## AlB3N4 (Imm2)
GFN1-xTB (tight binding) results
remark: doubtful: it relaxed to a cell whose proportions differ from the given one's by over 8%
directionally averaged hole effective mass (harmonic mean): 1.351 m₀

## Li2GeMoO6 (R-3), at 8 GPa
optB88-vdW results
directionally averaged hole effective mass (harmonic mean): 1.867 m₀